[scalar-relativistic MP2] Ni + Rh system (two neutral atoms in free space), different orbitals for different spins, lowest state found (remark: unlike r2SCAN's): twice the total spin projection (2S_z) at 1.2 Å = 3, twice the total spin projection (2S_z) at 1.5 Å = 1, twice the total spin projection (2S_z) at 1.6 Å = 1